## InTcPu₂ in P4/mmm
r²SCAN results
absorption of a small sphere in water (400 to 700 nm): 14 μm²/μm³
absorption of a small sphere in water (700 to 1350 nm): 3.3 μm²/μm³

## Sn₇Rh₂Sr₃ in Cmmm
r²SCAN results
absorption of a small sphere in water (400 to 700 nm): 20 μm²/μm³
absorption of a small sphere in water (700 to 1350 nm): 6.3 μm²/μm³

## tetragonal Mn3Ge in I4/mmm
r²SCAN results
absorption of a small sphere in water (400 to 700 nm): 12 μm²/μm³
absorption of a small sphere in water (700 to 1350 nm): 4.3 μm²/μm³

## Al₂GaV₅ in I4/mmm
r²SCAN results
absorption of a small sphere in water (400 to 700 nm): 12 μm²/μm³
absorption of a small sphere in water (700 to 1350 nm): 4.5 μm²/μm³

## CuPd5Te8 in F-43m
r2SCAN+rVV10 results
absorption of a small sphere in water (400 to 700 nm): 23 μm²/μm³
absorption of a small sphere in water (700 to 1350 nm): 5.9 μm²/μm³

## Bi₃Pd₁₂Ca in P4/mmm
r²SCAN results
absorption of a small sphere in water (400 to 700 nm): 13 μm²/μm³
absorption of a small sphere in water (700 to 1350 nm): 3.9 μm²/μm³

## Y2ZnGa8 in P4/mmm
r²SCAN results
absorption of a small sphere in water (400 to 700 nm): 9.9 μm²/μm³
absorption of a small sphere in water (700 to 1350 nm): 2.8 μm²/μm³

## GaTiMn₂ in Fm3̄m
r²SCAN results
absorption of a small sphere in water (400 to 700 nm): 18 μm²/μm³
absorption of a small sphere in water (700 to 1350 nm): 6.0 μm²/μm³